Computed values

- NaCdSe (space group P-1, No. 2): r²SCAN+rVV10 mean Bader basin volume (Na) 10.0 Å³, mean Bader basin volume (Cd) 26.4 Å³, mean Bader basin volume (Se) 36.8 Å³